First-principles data

compound  system  method  remark  VBM depth below vacuum [eV]
GeSb2Se2Te2  nanosheet  LDA  doubtful  5.80